We ran optB88-vdW//rev-vdW-DF2 on the reaction SiH3Cl* → SiH3* + Cl* on Si-terminated IrSi(011) (axes b < a < c) precovered with 19.1 Ir per nm² (1.57 nm² cell) (remark: the same calculation in rev-vdW-DF2 missed its lab check on clean surfaces' barriers; the path may rise further; only an estimate, as no saddle converged; a reactant or product has no intact minimum; further bonds break past the saddle) and found that its ETS − E(gas-phase reactant) is -0.45 eV.

When the gas-phase abstraction Al(CH3CH(CH3)O)(CH3)2 + NH2 → Al(CH3CH(CH3)O)(CH2)(CH3) + NH3 is calculated with r2SCAN-D4//ωB97X-D3(BJ), the ΔH_rxn at 298 K is -32.8 kJ mol⁻¹.